Calculations on a (11-20)-oriented surface of YScPd2Ga2 in P-3m1 (d_slab = 8.8 Å) with HSE06 yield a density of electronic states g(E) within roughly 0.2 eV on either side of the Fermi level of 0.554 states/eV per atom. Calculations on an ultrathin sheet of HfTaSe2Te2 in Cm (thickness of 3 layers) with HSE06+D3(BJ) yield a density of electronic states g(E) within roughly 0.2 eV on either side of the Fermi level of 0.376 states/eV per atom. With PBEsol, we obtain for a (101)-oriented surface of Fe8Si in I4/mmm (d_slab = 9.3 Å) a density of electronic states g(E) within roughly 0.2 eV on either side of the Fermi level of 1.026 states/eV per atom, a near-EF spin polarization of -22.65 % and a maximum spin magnetic moment on a single atom of 2.706 Bohr magnetons. With HSE03, we obtain for Ag2CuIn4 in C2/m a density of electronic states g(E) within roughly 0.2 eV on either side of the Fermi level of 0.341 states/eV per atom. With r2SCAN, we obtain for a (100)-oriented surface of Cu8Se in I4/mmm (d_slab = 3.9 Å) (remark: doubtful) a density of electronic states g(E) within roughly 0.2 eV on either side of the Fermi level of 0.286 states/eV per atom. With r2SCAN, we obtain for a (101)-oriented surface of Ca2Rh in I4/mcm (d_slab = 11.5 Å) a density of electronic states g(E) within roughly 0.2 eV on either side of the Fermi level of 0.586 states/eV per atom. With PBEsol, we obtain for a (10-10) film of Ca3MnGa3Ge2 (about 12 Å thick (on the ordered crystal's own axes)) a density of electronic states g(E) within roughly 0.2 eV on either side of the Fermi level of 0.508 states/eV per atom, a near-EF spin polarization of -21.51 % and a maximum spin magnetic moment on a single atom of 3.321 Bohr magnetons. Calculations on a (110) film of MgLaNiAl (about 8 Å thick (on the ordered crystal's own axes)) with N12-SX yield a density of electronic states g(E) within roughly 0.2 eV on either side of the Fermi level of 0.408 states/eV per atom. Calculations on BaMgAu in P4/nmm with r2SCAN yield a density of electronic states g(E) within roughly 0.2 eV on either side of the Fermi level of 0.684 states/eV per atom. With SG4, we obtain for a (110)-oriented surface of Zr4AuAg in P4/mmm (d_slab = 6.9 Å) a density of electronic states g(E) within roughly 0.2 eV on either side of the Fermi level of 1.579 states/eV per atom. Calculations on a (101)-oriented surface of Ca3La4 in I4/mmm (d_slab = 7.4 Å) with BLYP (remark: doubtful) yield a density of electronic states g(E) within roughly 0.2 eV on either side of the Fermi level of 1.474 states/eV per atom. Calculations on the (110) surface of CrB-type YGe in Cmcm (15.8 Å film) with HSE06 yield a density of electronic states g(E) within roughly 0.2 eV on either side of the Fermi level of 0.504 states/eV per atom. With r2SCAN, we obtain for a thin (11-20)-oriented layer of Ta4SnC2P (approximately 8 Å thick, indexed in the ordered unit cell, with Ge on the outermost Sn sites) a density of electronic states g(E) within roughly 0.2 eV on either side of the Fermi level of 0.494 states/eV per atom. Calculations on a thin (101)-oriented layer of Fe2Co2Pd (approximately 11 Å thick, indexed in the ordered unit cell, with Pt on the outermost Co sites) with LDA (remark: doubtful: the cells may differ in a second way, such as a distortion that only some of them made, so their differences needn't come from the stated change) yield a density of electronic states g(E) within roughly 0.2 eV on either side of the Fermi level of 0.812 states/eV per atom and a near-EF spin polarization of -46.09 %. Calculations on a (100)-oriented surface of UAs2 in P4/nmm (d_slab = 5.9 Å) with LDA yield a density of electronic states g(E) within roughly 0.2 eV on either side of the Fermi level of 2.158 states/eV per atom, a near-EF spin polarization of 83.76 % and a maximum spin magnetic moment on a single atom of 1.727 Bohr magnetons. With HSE06, we obtain for a (10-11)-oriented surface of Pt3Zn2 in R-3m (d_slab = 9.7 Å) a density of electronic states g(E) within roughly 0.2 eV on either side of the Fermi level of 0.393 states/eV per atom.